{"compound": "triclinic C8CoLa6Rh", "space_group": "P-1", "method": "GGA-PBEsol", "average distance between Rh and its 2 nearest neighbours [angstrom]": 1.968}